Simulation summary

a LaAlₓY₁₋ₓO₃ (x = 0.25)/PbHfO₃ heterostructure, (001) orientation, at the in-plane lattice constant of LaInO₃ was studied in a dielectric-dependent hybrid+SOC (remark: this method failed a lab check: barrier for electrons), where its band offset CBM(second layer) − CBM(first layer) equals -2.934 eV.
In0.125Al0.1875Ga0.6875As0.125P0.875/Al0.6875Ga0.3125P on GaAs(001) was studied in HSE06+SOC, where its band offset CBM(second layer) − CBM(first layer) equals -0.303 eV, its band offset VBM(first layer) − VBM(second layer) equals 0.291 eV, its theoretical band gap E_g of the first layer equals 1.851 eV and its theoretical band gap E_g of the second layer equals 1.838 eV.
Within HSE06+SOC, an In₀.₆₈₇₅Al₀.₃₁₂₅As₀.₅₆₂₅Sb₀.₄₃₇₅/AlSb heterostructure, (001) orientation, at the in-plane lattice constant of InAs is found to have a band offset CBM(second layer) − CBM(first layer) of 0.752 eV, a band offset VBM(first layer) − VBM(second layer) of 0.024 eV, a theoretical band gap E_g of the first layer of 0.643 eV and a theoretical band gap E_g of the second layer of 1.419 eV.
Within HSE06+SOC, an Al₀.₂₅Ga₀.₇₅As₀.₈₇₅P₀.₁₂₅/Al₀.₄₃₇₅Ga₀.₅₆₂₅As₀.₇₅P₀.₂₅ heterostructure, (001) orientation, at the in-plane lattice constant of GaAs is found to have a band offset CBM(second layer) − CBM(first layer) of 0.024 eV, a band offset VBM(first layer) − VBM(second layer) of 0.153 eV, a theoretical band gap E_g of the first layer of 1.717 eV and a theoretical band gap E_g of the second layer of 1.894 eV.
Within HSE06+SOC, an InₓAl₁₋ₓAs (x = 0.625)/In₀.₃₇₅Al₀.₆₂₅As₀.₆₈₇₅Sb₀.₃₁₂₅ heterostructure, (001) orientation, at the in-plane lattice constant of InP is found to have a band offset CBM(second layer) − CBM(first layer) of 0.451 eV, a band offset VBM(first layer) − VBM(second layer) of -0.269 eV, a theoretical band gap E_g of the first layer of 1.149 eV and a theoretical band gap E_g of the second layer of 1.331 eV.
AlAs/Al0.125Ga0.875As on Al0.125Ga0.875As(001) was studied in HSE06+SOC, where its band offset CBM(second layer) − CBM(first layer) equals -0.025 eV, its band offset VBM(first layer) − VBM(second layer) equals -0.513 eV, its theoretical band gap E_g of the first layer equals 1.974 eV and its theoretical band gap E_g of the second layer equals 1.436 eV.
an AlSb/In₀.₆₈₇₅Al₀.₃₁₂₅P₀.₅Sb₀.₅ heterostructure, (001) orientation, at the in-plane lattice constant of Al₀.₁₂₅Ga₀.₈₇₅Sb was studied in HSE06+SOC, where its band offset CBM(second layer) − CBM(first layer) equals -0.539 eV, its band offset VBM(first layer) − VBM(second layer) equals 0.116 eV, its theoretical band gap E_g of the first layer equals 1.467 eV and its theoretical band gap E_g of the second layer equals 1.044 eV.
an AlSb/InₓGa₁₋ₓSb (x = 0.3125) heterostructure, (001) orientation, at the in-plane lattice constant of In₀.₃₁₂₅Ga₀.₆₈₇₅Sb was studied in HSE06+SOC, where its band offset CBM(second layer) − CBM(first layer) equals -0.694 eV, its band offset VBM(first layer) − VBM(second layer) equals -0.431 eV, its theoretical band gap E_g of the first layer equals 1.408 eV and its theoretical band gap E_g of the second layer equals 0.282 eV.
Within HSE06+SOC, an AlₓGa₁₋ₓN (x = 0.3125)/AlₓGa₁₋ₓN (x = 0.6875) heterostructure, (0001) orientation, at the in-plane lattice constant of AlN is found to have a band offset CBM(second layer) − CBM(first layer) of 0.496 eV, a theoretical band gap E_g of the first layer of 3.965 eV and a theoretical band gap E_g of the second layer of 4.797 eV.
a MgS₁₋ₓSeₓ (x = 0.75)/Zn₀.₁₂₅Mg₀.₈₇₅S₀.₃₁₂₅Se₀.₆₈₇₅ heterostructure, (001) orientation, at the in-plane lattice constant of InP was studied in HSE06+SOC, where its band offset CBM(second layer) − CBM(first layer) equals -0.086 eV, its band offset VBM(first layer) − VBM(second layer) equals -0.132 eV, its theoretical band gap E_g of the first layer equals 3.623 eV and its theoretical band gap E_g of the second layer equals 3.406 eV.
a BaHfₓGe₁₋ₓO₃ (x = 0.25)/SrZrₓGe₁₋ₓO₃ (x = 0.25) heterostructure, (001) orientation, at the in-plane lattice constant of BaHf₀.₂₅Ge₀.₇₅O₃ was studied in a dielectric-dependent hybrid+SOC (remark: this method failed a lab check: barrier for electrons), where its band offset CBM(second layer) − CBM(first layer) equals 0.821 eV.
Ge/Al0.0625Ga0.9375As0.8125P0.1875 on Ge(110) was studied in HSE06+SOC (remark: this method failed a lab check: barrier for electrons), where its band offset CBM(second layer) − CBM(first layer) equals 0.106 eV.